Relaxed structures from a DFT study of Ni on Ga's site at the P core of the perfect 60° dislocation in GaP (F-43m)

They can include metastable forms and reference structures, such as a clean host or a free molecule. Learned potentials proposed many of the starting structures, and made any amorphous part.

The defect in the dipole's cell (Ga287NiP288, charge +1), relaxed in r2SCAN:
576
Lattice="18.2202 -18.9769 -0.8794 21.7806 18.9769 0.4988 0 0 15.4207" pbc="T T T"
P 23.849 -0.408 -0.22
P 15.49 -3.612 0.035
P 22.12 -3.559 0
Ni 11.183 -2.927 0.047
Ga 17.633 -2.77 -0.021
Ga 24.336 -2.752 0.007
P 20.069 -6.719 0.135
Ga 22.285 -5.928 0.122
P 19.852 -16.206 0.192
Ga 15.506 -15.421 0.244
Ga 22.134 -15.401 0.199
P 22.295 -13.031 0.22
Ga 24.564 -12.265 0.246
Ga 17.866 -12.249 0.241
P 17.909 -9.888 0.236
P 24.62 -9.871 0.217
Ga 20.122 -9.085 0.198
P 26.88 -6.645 0.192
Ga 15.648 -5.963 0.182
P 29.166 -3.291 0.177
P 15.654 -13.064 0.296
Ga 13.542 -9.152 0.344
Ga 26.874 -9.067 0.26
P 13.5 -6.835 0.341
Ga 29.134 -5.754 0.257
P 11.335 -9.897 0.482
Ga 31.625 -2.631 0.471
Ga 9.168 -5.954 0.61
P 38.899 -0.42 0.636
P 6.946 -6.707 0.692
P 32.25 -0.309 0.704
Ga 34.564 0.427 0.666
P 9.257 -3.606 0.761
Ga 4.993 -2.748 0.84
P 35.062 2.76 0.803
Ga 33.121 6.769 0.921
P 5.58 -0.42 1.02
Ga 1.177 0.425 1.015
Ga 30.905 3.815 0.964
P 30.896 6.11 1.022
Ga 7.93 0.345 1.1
P 8.488 2.667 1.124
P 28.747 3.009 1.119
Ga 28.703 9.937 1.124
P 10.878 5.789 1.23
Ga 26.511 6.833 1.199
P 13.134 9.086 1.24
P 26.491 9.165 1.216
Ga 10.904 3.352 1.282
P 24.348 5.966 1.31
Ga 13.129 6.664 1.296
P 19.874 9.079 1.335
Ga 15.39 9.879 1.309
Ga 22.092 9.886 1.309
P 22.15 12.249 1.337
P 15.453 12.271 1.312
Ga 24.367 13.069 1.297
P 15.608 2.721 1.429
Ga 17.831 3.54 1.449
Ga 24.467 3.613 1.369
P 17.689 5.91 1.368
Ga 19.91 6.712 1.361
Ga 17.726 13.036 1.354
P 17.923 15.405 1.413
P 24.542 15.43 1.374
Ga 20.21 16.214 1.421
P 13.784 -0.52 1.52
P 22.317 2.761 1.459
Ga 15.966 0.362 1.582
P 20.527 -0.416 1.688
P 27.158 -0.335 1.707
Ga 22.696 0.413 1.669
P 12.07 -3.742 1.935
P 18.758 -3.571 1.926
Ga 14.21 -2.86 1.854
Ga 20.944 -2.764 1.899
P 25.572 -3.508 1.978
Ga 27.828 -2.652 2.033
Ga 29.07 0.874 1.964
Ga 18.786 -15.404 2.128
Ga 21.19 -12.24 2.148
P 21.243 -9.87 2.13
Ga 23.482 -9.084 2.134
P 16.752 -6.742 2.115
P 23.448 -6.702 2.067
Ga 18.939 -5.932 2.054
Ga 25.685 -5.893 2.096
P 16.543 -16.234 2.158
P 18.953 -13.041 2.162
Ga 14.602 -12.251 2.239
P 27.998 -9.91 2.207
Ga 16.812 -9.095 2.167
P 30.268 -6.613 2.215
Ga 12.362 -6.032 2.239
P 14.624 -9.915 2.261
Ga 10.22 -9.147 2.419
Ga 32.559 -5.883 2.355
P 32.718 -3.495 2.405
P 10.193 -6.842 2.482
Ga 35.068 -2.751 2.467
Ga 5.851 -5.96 2.641
P 35.578 -0.416 2.582
Ga 37.868 0.401 2.573
P 5.928 -3.622 2.748
Ga 8.126 -2.937 2.697
Ga 31.362 0.695 2.673
Ga 34.1 3.645 2.75
P 34.175 5.972 2.828
P 2.236 -0.397 2.925
P 31.898 2.967 2.861
P 8.776 -0.681 3.037
Ga 4.535 0.415 2.955
P 5.014 2.758 2.998
Ga 29.802 6.843 2.969
P 29.772 9.151 3.027
Ga 7.354 3.493 3.054
Ga 27.648 3.767 3.067
P 7.463 5.885 3.061
P 27.608 6.078 3.109
Ga 9.746 6.638 3.14
Ga 12.01 9.929 3.148
P 12.168 2.626 3.238
P 14.303 5.892 3.246
Ga 23.229 6.741 3.24
P 16.521 9.083 3.245
P 23.19 9.096 3.227
Ga 25.384 9.918 3.157
P 25.421 12.259 3.207
P 25.57 2.809 3.302
Ga 14.409 3.505 3.323
P 21.037 5.923 3.292
Ga 16.544 6.701 3.283
Ga 18.762 9.871 3.262
P 18.829 12.241 3.279
Ga 21.07 13.044 3.274
P 21.27 15.407 3.338
Ga 23.518 16.242 3.319
Ga 12.62 0.264 3.387
P 18.992 2.748 3.399
Ga 21.183 3.561 3.371
P 17.154 -0.424 3.558
P 23.846 -0.41 3.636
Ga 19.342 0.392 3.565
Ga 25.978 0.484 3.589
P 15.379 -3.607 3.836
Ga 17.55 -2.772 3.791
P 22.117 -3.559 3.853
Ga 24.334 -2.753 3.861
P 19.858 -16.209 4.046
P 20.068 -6.718 3.99
P 26.881 -6.647 4.048
Ga 15.619 -5.951 4.026
Ga 22.284 -5.928 3.977
P 29.167 -3.292 4.032
Ga 11.187 -3.013 4.032
Ga 15.504 -15.423 4.097
Ga 22.142 -15.409 4.05
P 22.299 -13.037 4.074
Ga 24.569 -12.273 4.103
Ga 17.865 -12.248 4.094
P 17.909 -9.887 4.09
P 24.622 -9.877 4.073
Ga 20.122 -9.084 4.052
Ga 26.876 -9.07 4.116
Ga 29.134 -5.755 4.113
P 10.692 -0.732 4.116
P 15.654 -13.067 4.15
Ga 13.519 -9.117 4.184
P 13.457 -6.786 4.163
P 11.323 -9.887 4.325
Ga 31.625 -2.632 4.325
Ga 9.101 -6.123 4.439
P 6.882 -6.781 4.546
P 38.911 -0.42 4.488
Ga 34.56 0.426 4.518
P 9.09 -3.832 4.567
P 32.248 -0.31 4.558
Ga 4.989 -2.743 4.706
P 35.061 2.759 4.657
Ga 30.905 3.817 4.818
Ga 33.118 6.776 4.772
P 5.545 -0.423 4.898
Ga 7.884 0.336 4.94
Ga 1.197 0.421 4.862
P 30.894 6.113 4.873
P 8.493 2.657 4.989
P 28.747 3.009 4.973
Ga 28.667 9.882 4.977
Ga 10.911 3.34 5.125
P 10.881 5.786 5.087
Ga 26.496 6.809 5.053
P 13.135 9.09 5.096
P 26.461 9.133 5.071
Ga 24.458 3.601 5.223
P 17.695 5.919 5.223
P 24.334 5.951 5.165
Ga 13.129 6.668 5.152
Ga 19.914 6.716 5.216
P 19.878 9.082 5.189
Ga 15.392 9.881 5.165
Ga 22.095 9.888 5.163
P 22.154 12.25 5.192
P 15.455 12.273 5.168
Ga 17.728 13.038 5.209
Ga 24.37 13.07 5.153
P 24.542 15.427 5.234
P 15.619 2.734 5.285
P 22.307 2.753 5.313
Ga 17.836 3.549 5.306
P 17.926 15.406 5.269
Ga 20.214 16.215 5.276
P 13.858 -0.5 5.396
P 20.503 -0.418 5.534
Ga 16.01 0.377 5.462
Ga 22.679 0.406 5.519
P 27.16 -0.335 5.56
P 18.719 -3.568 5.746
Ga 20.916 -2.767 5.734
P 25.574 -3.509 5.83
Ga 14.33 -2.82 5.786
Ga 29.071 0.875 5.82
P 23.448 -6.702 5.919
Ga 18.925 -5.927 5.9
Ga 25.685 -5.893 5.95
Ga 27.829 -2.652 5.887
P 16.541 -16.234 6.011
Ga 18.783 -15.403 5.977
P 18.952 -13.041 6.014
Ga 21.189 -12.239 5.997
P 21.243 -9.869 5.981
Ga 16.805 -9.091 6.015
Ga 23.482 -9.082 5.986
P 16.736 -6.736 5.955
P 12.24 -3.734 6.007
Ga 14.598 -12.245 6.084
P 14.613 -9.906 6.095
P 27.998 -9.915 6.064
P 30.268 -6.613 6.071
Ga 12.372 -6.049 6.116
Ga 32.559 -5.883 6.21
Ga 10.225 -9.156 6.281
P 10.198 -6.85 6.339
P 32.717 -3.495 6.26
Ga 35.066 -2.751 6.32
P 35.575 -0.415 6.434
Ga 37.862 0.401 6.418
Ga 5.848 -5.966 6.5
Ga 8.155 -2.963 6.544
Ga 31.363 0.695 6.528
P 5.943 -3.625 6.605
Ga 34.1 3.647 6.603
P 31.898 2.967 6.715
P 34.173 5.975 6.678
P 2.225 -0.397 6.792
Ga 4.52 0.415 6.823
Ga 29.802 6.838 6.825
P 8.793 -0.698 6.908
P 5.011 2.756 6.859
Ga 7.357 3.48 6.91
Ga 27.648 3.764 6.922
P 7.464 5.876 6.921
P 29.772 9.146 6.882
P 27.607 6.074 6.963
Ga 9.748 6.63 6.995
Ga 12.009 9.928 7.004
Ga 25.38 9.913 7.015
P 12.17 2.616 7.088
P 14.303 5.891 7.101
P 21.037 5.924 7.149
Ga 16.544 6.701 7.138
Ga 23.228 6.74 7.097
P 16.521 9.082 7.101
P 23.187 9.094 7.084
Ga 18.763 9.871 7.117
P 18.83 12.241 7.134
P 25.418 12.255 7.065
Ga 21.072 13.043 7.13
Ga 12.627 0.254 7.229
P 25.568 2.806 7.156
Ga 14.409 3.503 7.175
Ga 21.185 3.563 7.228
P 21.27 15.407 7.195
Ga 23.519 16.24 7.179
P 18.995 2.752 7.256
P 17.174 -0.423 7.437
Ga 19.355 0.398 7.434
Ga 25.976 0.482 7.44
P 23.843 -0.411 7.484
P 15.461 -3.605 7.731
P 22.111 -3.56 7.69
Ga 17.611 -2.768 7.668
Ga 24.329 -2.754 7.707
P 20.063 -6.717 7.835
Ga 22.28 -5.928 7.826
P 19.848 -16.206 7.897
Ga 15.503 -15.419 7.95
Ga 22.129 -15.397 7.898
P 22.294 -13.028 7.926
Ga 17.863 -12.248 7.946
P 17.905 -9.887 7.937
P 24.62 -9.87 7.925
Ga 20.118 -9.084 7.902
P 26.881 -6.646 7.903
Ga 15.635 -5.957 7.887
P 29.167 -3.291 7.888
P 15.65 -13.06 8.001
Ga 24.563 -12.263 7.95
Ga 13.532 -9.145 8.04
Ga 26.875 -9.069 7.97
P 13.48 -6.821 8.018
Ga 29.134 -5.755 7.968
Ga 11.197 -2.975 7.987
P 10.699 -0.701 8.023
P 11.329 -9.898 8.184
Ga 31.625 -2.631 8.181
Ga 9.11 -6.136 8.301
P 38.887 -0.421 8.339
P 6.887 -6.785 8.402
P 9.107 -3.845 8.427
P 32.25 -0.308 8.414
Ga 34.564 0.429 8.374
P 35.06 2.763 8.513
Ga 4.997 -2.751 8.562
Ga 33.119 6.767 8.629
Ga 1.158 0.428 8.707
Ga 30.904 3.812 8.673
P 30.894 6.107 8.729
P 5.539 -0.429 8.767
Ga 7.897 0.302 8.823
P 28.747 3.005 8.828
Ga 28.669 9.877 8.832
P 8.489 2.633 8.854
P 10.881 5.77 8.945
Ga 26.498 6.808 8.909
P 26.463 9.132 8.927
Ga 10.905 3.315 8.974
P 24.337 5.952 9.02
Ga 13.125 6.661 9.006
P 13.133 9.085 8.952
P 19.875 9.08 9.045
Ga 15.39 9.878 9.02
Ga 22.092 9.886 9.02
P 22.151 12.248 9.049
P 15.453 12.27 9.023
Ga 24.368 13.065 9.01
P 15.614 2.725 9.141
Ga 24.462 3.603 9.079
P 17.692 5.914 9.079
Ga 19.911 6.714 9.073
Ga 17.725 13.036 9.064
P 17.92 15.404 9.123
P 24.548 15.423 9.092
Ga 20.206 16.213 9.129
P 22.312 2.756 9.168
Ga 17.834 3.544 9.163
P 13.828 -0.513 9.293
Ga 15.998 0.366 9.332
P 20.526 -0.418 9.391
P 27.157 -0.336 9.414
Ga 22.695 0.41 9.375
P 18.771 -3.571 9.609
Ga 20.953 -2.766 9.594
P 25.568 -3.508 9.682
Ga 14.37 -2.823 9.656
Ga 27.825 -2.653 9.74
Ga 29.07 0.871 9.672
Ga 18.783 -15.403 9.833
P 21.24 -9.867 9.835
Ga 23.478 -9.081 9.84
P 16.752 -6.747 9.811
P 23.444 -6.7 9.772
Ga 18.939 -5.932 9.757
Ga 25.682 -5.892 9.803
P 16.54 -16.233 9.865
P 18.95 -13.039 9.868
Ga 14.599 -12.247 9.944
Ga 21.187 -12.237 9.853
P 27.996 -9.916 9.918
Ga 16.812 -9.099 9.87
P 30.267 -6.615 9.927
P 12.299 -3.789 9.867
P 14.618 -9.91 9.961
Ga 12.393 -6.101 9.965
Ga 10.23 -9.168 10.14
Ga 32.557 -5.884 10.066
P 32.716 -3.496 10.116
P 10.205 -6.863 10.2
Ga 35.065 -2.751 10.176
P 35.575 -0.415 10.291
Ga 37.863 0.403 10.28
Ga 5.853 -5.976 10.357
Ga 8.176 -3.007 10.424
Ga 31.362 0.695 10.385
P 5.955 -3.634 10.464
Ga 34.099 3.648 10.462
P 34.172 5.977 10.54
P 2.176 -0.394 10.63
Ga 4.44 0.434 10.636
P 31.897 2.968 10.573
P 4.992 2.764 10.703
Ga 7.335 3.502 10.746
Ga 29.804 6.834 10.681
P 29.775 9.141 10.737
Ga 27.65 3.762 10.778
P 7.455 5.89 10.766
P 27.608 6.072 10.819
Ga 9.743 6.629 10.843
P 8.78 -0.739 10.867
P 23.188 9.094 10.94
Ga 12.008 9.926 10.859
Ga 25.382 9.912 10.871
P 25.42 12.254 10.921
P 12.154 2.596 10.966
P 25.57 2.806 11.012
Ga 14.409 3.492 11.035
P 14.297 5.88 10.957
P 21.038 5.926 11.004
Ga 16.54 6.695 10.994
Ga 23.23 6.74 10.953
P 16.517 9.077 10.956
Ga 18.76 9.867 10.973
P 18.825 12.238 10.989
Ga 21.067 13.041 10.984
P 21.262 15.404 11.048
Ga 23.507 16.238 11.026
P 19 2.753 11.111
Ga 21.189 3.566 11.083
Ga 12.714 0.275 11.202
P 17.204 -0.425 11.285
P 23.847 -0.41 11.344
Ga 19.377 0.401 11.283
Ga 25.979 0.482 11.298
Ga 17.659 -2.766 11.52
P 15.525 -3.62 11.565
P 22.12 -3.559 11.559
Ga 24.336 -2.753 11.569
P 20.069 -6.718 11.696
Ga 15.65 -5.969 11.74
Ga 22.284 -5.927 11.685
P 29.164 -3.291 11.742
P 19.849 -16.205 11.756
Ga 15.505 -15.422 11.807
Ga 22.13 -15.4 11.757
P 22.293 -13.03 11.783
Ga 24.561 -12.264 11.807
Ga 17.866 -12.249 11.803
P 17.908 -9.888 11.797
P 24.618 -9.87 11.78
Ga 20.121 -9.085 11.761
Ga 26.873 -9.068 11.823
P 26.878 -6.645 11.756
Ga 29.132 -5.754 11.822
P 15.653 -13.065 11.858
Ga 13.535 -9.135 11.906
P 13.488 -6.809 11.893
Ga 11.301 -3.209 11.881
P 10.773 -0.91 11.917
Ga 31.623 -2.631 12.036
P 11.33 -9.882 12.054
Ga 9.118 -6.168 12.175
P 38.895 -0.419 12.201
Ga 34.562 0.427 12.23
P 6.889 -6.796 12.26
P 9.128 -3.88 12.307
P 32.249 -0.31 12.27
Ga 4.985 -2.754 12.404
P 35.062 2.76 12.368
Ga 30.906 3.818 12.532
Ga 33.12 6.78 12.492
P 5.431 -0.408 12.565
Ga 1.172 0.427 12.579
Ga 7.69 0.363 12.61
P 30.896 6.115 12.589
P 8.44 2.649 12.683
P 28.748 3.011 12.687
Ga 28.671 9.87 12.688
Ga 10.876 3.321 12.835
P 10.869 5.77 12.799
Ga 26.499 6.806 12.764
P 13.13 9.079 12.807
P 26.463 9.129 12.783
Ga 24.463 3.603 12.934
P 17.694 5.918 12.934
P 24.337 5.951 12.876
Ga 13.12 6.653 12.862
Ga 19.914 6.717 12.928
P 19.876 9.082 12.901
Ga 15.387 9.874 12.876
Ga 22.094 9.887 12.875
P 22.15 12.249 12.903
P 15.451 12.267 12.878
Ga 17.724 13.034 12.92
Ga 24.367 13.067 12.863
P 24.538 15.426 12.94
P 15.625 2.729 12.998
P 22.313 2.755 13.024
Ga 17.843 3.552 13.018
P 17.92 15.404 12.978
Ga 20.206 16.214 12.986
P 13.928 -0.513 13.149
Ga 16.07 0.385 13.182
Ga 22.695 0.409 13.233
P 20.525 -0.418 13.252
P 27.16 -0.334 13.272
P 18.764 -3.571 13.486
P 25.572 -3.507 13.542
Ga 14.441 -2.849 13.47
Ga 20.95 -2.766 13.461
Ga 29.071 0.876 13.532
P 23.447 -6.7 13.631
Ga 18.941 -5.932 13.616
Ga 27.828 -2.651 13.598
P 16.541 -16.233 13.723
Ga 18.784 -15.403 13.692
P 18.951 -13.039 13.726
Ga 21.188 -12.238 13.711
P 21.242 -9.868 13.693
Ga 16.814 -9.099 13.73
Ga 23.48 -9.081 13.697
P 16.755 -6.746 13.675
Ga 25.684 -5.891 13.66
Ga 14.603 -12.252 13.799
P 14.624 -9.916 13.818
P 27.995 -9.911 13.772
P 30.267 -6.614 13.781
P 12.395 -3.746 13.837
Ga 12.424 -6.056 13.861
Ga 32.557 -5.884 13.92
Ga 10.237 -9.127 14.013
P 32.716 -3.496 13.97
Ga 35.066 -2.751 14.032
P 10.23 -6.815 14.088
P 35.575 -0.416 14.147
Ga 37.863 0.402 14.138
Ga 5.839 -5.991 14.209
Ga 31.364 0.695 14.24
P 5.916 -3.659 14.309
Ga 8.122 -3.003 14.272
P 10.66 -1.106 14.288
Ga 34.101 3.645 14.315
P 31.899 2.967 14.427
P 34.176 5.972 14.393
P 8.546 -0.672 14.497
P 2.21 -0.395 14.503
Ga 4.494 0.429 14.538
Ga 29.809 6.851 14.541
P 4.999 2.765 14.567
Ga 7.338 3.5 14.609
Ga 27.651 3.772 14.635
P 7.456 5.889 14.626
P 29.786 9.162 14.598
P 27.613 6.084 14.676
Ga 9.74 6.637 14.701
Ga 12.008 9.928 14.713
Ga 25.38 9.907 14.727
P 12.124 2.572 14.814
P 14.288 5.866 14.811
Ga 16.534 6.687 14.849
Ga 23.23 6.739 14.808
P 16.515 9.072 14.811
P 23.186 9.092 14.795
Ga 18.758 9.865 14.828
P 18.825 12.237 14.844
P 25.41 12.246 14.775
Ga 21.067 13.041 14.84
P 25.572 2.812 14.868
Ga 14.395 3.47 14.889
Ga 21.189 3.565 14.938
P 21.038 5.924 14.86
P 21.264 15.405 14.903
Ga 23.511 16.241 14.884
Ga 12.609 0.218 14.95
P 19.001 2.752 14.967
Ga 19.375 0.4 15.147
P 17.201 -0.426 15.153
Ga 25.98 0.486 15.154
